Simulation summary

[RPBE//rev-vdW-DF2] the reaction Si3H8* → SiH3SiH2SiH2* + H* on Si-terminated PtSi(011) (axes b < a < c) (remark: the reactant is unbound in this method, so this means little): activation barrier relative to the adsorbed reactant = 0.42 eV